SevenNet-0 (machine-learned potential) predicts that MgZn₃Se₄ in No. 160 has a bulk elastic modulus of 54 GPa.